HSE06 ΔSCF on r²SCAN+rVV10 geometries predicts that a Zr atom (in C9H17N2Zr; bonded to H, 2 N and 6 C, and to 3 O of the surface) of the adsorbed product of the step O-H* + ZrCp(NMe2)3 → O-Zr(C5H5)(NMe2)2* + HNMe2 on hydroxylated m-HfO2(001) at a bridging OH coverage of 7.6 nm⁻² (at a coverage of 0.95/nm²) (remark: not checked against measurements; the product may have lower forms; less sure for a transition metal in a compound) has a core-electron binding-energy shift, Zr 3d5/2, relative to Zr bonded to 3 N and 5 C in ZrCp(NMe2)3 gas of 1.07 eV. HSE06 ΔSCF on r²SCAN+rVV10 geometries predicts that a surface Zr atom (bonded to 5 O, and to O of the adsorbate; 1.1 Å below the adsorbate-free surface's top heavy atom) beside intact adsorbed CF3COOH on clean (-111) face of ZrO2 in the monoclinic phase (at a coverage of 0.75/nm²) (remark: its lab check passed, but had no case like this; at best metastable, as a reacted form is lower; a bond of the surface opens; less sure for a transition metal in a compound) has a Zr 3d5/2 BE shift from the substrate signal of -0.05 eV.